formula  symmetry  functional  remark  E_mix (ref. MgBi2O6 and MgSb2O6, both P42/mnm) [meV/atom]
MgBiSbO6  P42nm  LDA  doubtful: it includes the strain energy of another functional's geometry  2.944